Computed values

With r2SCAN+rVV10//rev-vdW-DF2, we obtain for the reaction CHNH* → CH* + NH* on Al-terminated NiAl(100) (remark: the same calculation in rev-vdW-DF2 missed its lab check) a forward barrier Ea,fwd, referenced to the adsorbed reactant of 1.19 eV.
Calculations on the reaction Pt(CH3)2(CO)2* → Pt(CH2)(CH3)(CO)2* + H* on Si-terminated PtSi(011) (axes b < a < c) precovered with 5.7 Cl per nm² (1.58 nm² cell) with r2SCAN+rVV10//rev-vdW-DF2 (remark: the same calculation in rev-vdW-DF2 missed its lab check on clean surfaces' barriers; the surface itself rearranges) yield a forward barrier Ea,fwd, referenced to the adsorbed reactant of 1.69 eV and an energy of the activated complex relative to the reactant in the gas phase of 1.24 eV.
With rev-vdW-DF2, we obtain for IrO2* → IrO* + O* on Ir(100) (remark: this method missed its lab check) a forward barrier Ea,fwd, referenced to the adsorbed reactant of 0.38 eV.
With RPBE//rev-vdW-DF2, we obtain for the reaction Rh(EtCp)(cod)* → Rh(cod)* + (EtCp)* on Rh(211) precovered with 7.9 NH per nm² (1.78 nm² cell, cod: 1,5-cyclooctadiene) (remark: only an estimate, as no saddle converged; the reactant is unbound in this method, so this means little) a forward barrier Ea,fwd, referenced to the adsorbed reactant of 2.66 eV.
With rev-vdW-DF2, we obtain for the dissociation of adsorbed CH3CH(CH3)OH into adsorbed CH3C(CH3)OH and H on C6H6-precovered Mo(110) (1.7 C6H6 per nm²) (in-plane cell area 1.75 nm²) (remark: this method missed its lab check on clean surfaces' barriers) a forward barrier Ea,fwd, referenced to the adsorbed reactant of 0.94 eV.
With RPBE//rev-vdW-DF2, we obtain for cleavage of AlH(CH3)2* into Al(CH3)2* + H* on an Al3Ti(110) slab terminated by Al and pre-covered by 3.6 N(CH3)2 per nm² (in-plane cell area 1.4 nm²) (remark: the layer rearranges into a higher form than its reference, and a lower one may exist; an adsorbed state may be short-lived; it may split as it lands; only an estimate, as no saddle converged) a forward barrier Ea,fwd, referenced to the adsorbed reactant of 0.03 eV.
With r2SCAN+rVV10//rev-vdW-DF2, we obtain for the reaction cyclo[CCCHCHCHCH]* → cyclo[CCCCHCHCH]* + H* on Si-terminated tetragonal WSi2(112) precovered with 14.5 Si per nm² (in-plane cell area 1.24 nm²) (remark: the same calculation in rev-vdW-DF2 missed its lab check on clean surfaces' barriers; the surface itself rearranges; an adsorbed state may be short-lived; the barrier may be far too high, as the path may not begin at the reactant's lowest pose; the search may have missed a lower arrangement of the layer) a forward barrier Ea,fwd, referenced to the adsorbed reactant of 2.39 eV.
Calculations on the reaction Al(CH3)2Cl* → Al(CH3)2* + Cl* on Al-terminated θ-CuAl2(001) precovered with 2.2 hfac per nm² (1.83 nm² cell, hfac: hexafluoroacetylacetonate) with optB88-vdW//rev-vdW-DF2 (remark: the same calculation in rev-vdW-DF2 missed its lab check on clean surfaces' barriers; the layer rearranges into a lower form than its reference; the layer has a lower arrangement that the search missed; the surface itself rearranges; counts from the reactant's rearranged layer; the top may be too high, as its layer is in a higher form than the reactant's; the search may have missed a lower arrangement of the layer) yield a forward barrier Ea,fwd, referenced to the adsorbed reactant of 0.54 eV.
Calculations on the fragmentation of adsorbed CH3CH into CH3 and CH adspecies on Al-terminated Ni2Al3(10-11) with rev-vdW-DF2 (remark: this method missed its lab check) yield a forward barrier Ea,fwd, referenced to the adsorbed reactant of 1.52 eV.
With optB88-vdW//rev-vdW-DF2, we obtain for the reaction N2H4* → 2 NH2* on Ru(0001) precovered with 1.3 dmbd per nm² (1.59 nm² cell, dmbd: 2,3-dimethylbutadiene) (remark: the same calculation in rev-vdW-DF2 missed its lab check on clean surfaces' barriers) a forward barrier Ea,fwd, referenced to the adsorbed reactant of 0.40 eV and a reverse activation barrier from the separately adsorbed products of 2.23 eV.
With optB88-vdW//rev-vdW-DF2, we obtain for SiCl4(ads) → SiCl3(ads) + Cl(ads) on Ti5Si3(0001) with mixed Si/Ti termination (remark: the same calculation in rev-vdW-DF2 missed its lab check; the program warned about an electronic state; the barrier may be too low, as DFT didn't follow the whole path) a forward barrier Ea,fwd, referenced to the adsorbed reactant of 0.00 eV and an energy of the activated complex relative to the reactant in the gas phase of -2.34 eV.
With optB88-vdW//rev-vdW-DF2, we obtain for the reaction RuH2(PF3)4* → RuH2(PF3)3* + PF3* on Al/Ru-terminated RuAl(110) (remark: the same calculation in rev-vdW-DF2 missed its lab check; a pose with a barely broken bond is lower; only an estimate, as no saddle converged) a forward barrier Ea,fwd, referenced to the adsorbed reactant of 0.31 eV.
Calculations on H loss from Si2H6* to form SiH3SiH2* and H* on the Si-terminated (111) facet of C54-type TiSi2 already bearing 5.9 I adatoms per nm² (in-plane cell area 1.36 nm²) with rev-vdW-DF2 (remark: this method missed its lab check on clean surfaces' barriers; the layer has a lower arrangement that the search missed; the surface itself rearranges; the layer rearranges into a higher form than its reference, and a lower one may exist) yield a forward barrier Ea,fwd, referenced to the adsorbed reactant of 0.62 eV.
With rev-vdW-DF2, we obtain for cleavage of Si3H8* into SiH3SiH2SiH2* + H* on a tetragonal MoSi2(112) slab terminated by Si and pre-covered by 4.0 PF3 per nm² (in-plane cell area 1.24 nm²) (remark: this method missed its lab check on clean surfaces' barriers; the surface itself rearranges; the layer rearranges into a lower form than its reference; an adsorbed state may be short-lived; the layer has a lower arrangement that the search missed; counts from the reactant's rearranged layer; the top may be too high, as its layer is in a higher form than the reactant's; the search may have missed a lower arrangement of the layer) a forward barrier Ea,fwd, referenced to the adsorbed reactant of 0.42 eV.
Calculations on the reaction SiH4* → SiH3* + H* on Si-terminated CoSi2(111) precovered with 0.7 iPr-dad per nm² (1.49 nm² cell, iPr-dad: 1,4-diisopropyl-1,4-diazabutadiene) with rev-vdW-DF2 (remark: this method missed its lab check on clean surfaces' barriers; DFT didn't follow the whole path) yield a forward barrier Ea,fwd, referenced to the adsorbed reactant of 0.42 eV, a reverse activation barrier from the separately adsorbed products of 1.47 eV and an energy of the activated complex relative to the reactant in the gas phase of 0.15 eV.
Calculations on dissociation of adsorbed CH2OH into CHOH* and H* on Al-terminated ZrAl3(110) (D0₂₃ structure) with rev-vdW-DF2 (remark: this method missed its lab check) yield a forward barrier Ea,fwd, referenced to the adsorbed reactant of 1.41 eV.
Calculations on the formation of AlI2* and I* from AlI3* on the Al/Co-terminated CoAl(110) slab with CH2CHCH2 preadsorbed at a surface density of 3.3 nm⁻² (in-plane cell area 0.91 nm²) with rev-vdW-DF2 (remark: this method missed its lab check on clean surfaces' barriers; the barrier may be too high, as the path starts above the reactants' lowest state; the saddle has no imaginary mode on a rigid slab) yield a forward barrier Ea,fwd, referenced to the adsorbed reactant of 1.33 eV, an energy of the activated complex relative to the reactant in the gas phase of -0.70 eV and a transition-state destabilization relative to the clean surface, both energies referenced to the gas (positive = less stable) of 2.73 eV.
With RPBE//rev-vdW-DF2, we obtain for the reaction SiH3CH3* → CH3* + SiH3* on Ni/Si-terminated NiSi(111) precovered with 1.9 Me-amd per nm² (1.54 nm² cell, Me-amd: N,N'-dimethylacetamidinate) (remark: the barrier may be too high, as the path starts above the reactants' lowest state; the layer rearranges into a higher form than its reference, and a lower one may exist; the search may have missed a lower arrangement of the layer; only an estimate, as no saddle converged; the reactant is unbound in this method, so this means little) a forward barrier Ea,fwd, referenced to the adsorbed reactant of 1.69 eV.
With r2SCAN+rVV10//rev-vdW-DF2, we obtain for the reaction Si(CH3)2(OCH(CH2N(CH3)2)(CH3))* → dmap* + Si(CH3)2* on Ni(111) (dmap: 1-dimethylamino-2-propoxide) (remark: the same calculation in rev-vdW-DF2 missed its lab check) a forward barrier Ea,fwd, referenced to the adsorbed reactant of 0.83 eV.
With r2SCAN+rVV10//rev-vdW-DF2, we obtain for the reaction Hf(NH3)F3* → Hf(NH2)F3* + H* on Hf/N-terminated HfN(100) (remark: the same calculation in rev-vdW-DF2 missed its lab check; the barrier may be too low, as DFT didn't follow the whole path) a forward barrier Ea,fwd, referenced to the adsorbed reactant of 0.07 eV.
Calculations on the reaction Al(N(CH3)2)3Cl* → Al(N(CH3)2)2Cl* + N(CH3)2* on Al/Cu-terminated η2-CuAl(001) (axes b < c < a) with rev-vdW-DF2 (remark: this method missed its lab check; DFT didn't follow the whole path) yield a forward barrier Ea,fwd, referenced to the adsorbed reactant of 0.83 eV.
With rev-vdW-DF2, we obtain for the reaction SiH2Cl2* → SiH2Cl* + Cl* on Si-terminated IrSi(011) (axes b < a < c) precovered with 8.9 Cl per nm² (in-plane cell area 1.57 nm²) (remark: this method missed its lab check on clean surfaces' barriers; the layer rearranges into a higher form than its reference, and a lower one may exist) a forward barrier Ea,fwd, referenced to the adsorbed reactant of 0.75 eV, a reverse activation barrier from the separately adsorbed products of 0.81 eV and an energy of the activated complex relative to the reactant in the gas phase of 0.43 eV.
Calculations on the reaction Ti(NH3)CpCl2* → Ti(NH3)CpCl* + Cl* on N/Ti-terminated TiN(100) with RPBE//rev-vdW-DF2 yield a forward barrier Ea,fwd, referenced to the adsorbed reactant of 0.14 eV.
With rev-vdW-DF2, we obtain for HCl* dissociation to Cl* + H* on Cl-precovered (9.1 nm⁻²) Si-terminated NbSi2(10-12) (in-plane cell area 1.53 nm²) (remark: this method missed its lab check on clean surfaces' barriers; the surface itself rearranges; the layer rearranges into a lower form than its reference; the layer has a lower arrangement that the search missed; counts from the reactant's rearranged layer; the search may have missed a lower arrangement of the layer; may include a further rebuilding of the surface) a forward barrier Ea,fwd, referenced to the adsorbed reactant of 0.86 eV.